O′3-type Na3Co2SbO6 by r2SCAN+rVV10 -> ¹²¹Sb quadrupole coupling constant 1.13 mm/s
tetragonal PrAuSb2 (P4/nmm) by DFT-r2SCAN -> ¹²¹Sb quadrupole coupling constant 15.96 mm/s